Within PET-OMat-S (machine-learned potential), orthorhombic Mo3Nb3RhRu (Pmm2) is found to have a formation energy from the elements of -0.11 eV per atom.